Simulation summary

We ran r2SCAN on InAl4P4Sb (space group R3m) ((0001) biaxial strain, ε∥ = +3%, ε⊥ = 0) and found that its directional harmonic mean hole mass ⟨1/mh*⟩⁻¹ is 0.288 m_0, its strain energy is 22.57 meV per atom and its avg. in-plane stress (+ = tension) is 4.905 GPa.

We ran r2SCAN on YScO3 (space group Pmn21) and found that its directional harmonic mean hole mass ⟨1/mh*⟩⁻¹ is 2.295 m_0.

When Cs2NaYbCl6 (space group Fm-3m) (under biaxial strain of +1.2% in the (001) plane) is calculated with HSE06 (remark: doubtful), the directional harmonic mean hole mass ⟨1/mh*⟩⁻¹ is 1.915 m_0.

We ran PBEsol on CuMn2InS4 (space group I-42m) and found that its directional harmonic mean hole mass ⟨1/mh*⟩⁻¹ is 2.279 m_0 and its largest on-site spin moment is 3.832 Bohr magnetons.